Formula & Symmetry & System & Theory & Remark & Bader charge of the As atom (defect charge +1) [e] \\
\hline
ordered Ga0.75Al0.25P & P-43m & As in an interstitial position (As(i)), alloy with ordered site occupancies & DFT (r2SCAN) & the guest may have taken a host atom's site & -0.81 \\